DFT results

- bare Ru(10-10), (dimethylamino)trimethylsilane adsorbed, 0.92 nm² cell, gas at 10 Pa: transition-state theory on rev-vdW-DF2//r²SCAN+rVV10 (remark: this method missed its lab check on desorption; its electronic state is in doubt; r2SCAN+rVV10's magnetism here may be an artefact) log₁₀ of the equilibrium fractional surface coverage of the undissociated molecule at 250 °C, reactions excluded -0.2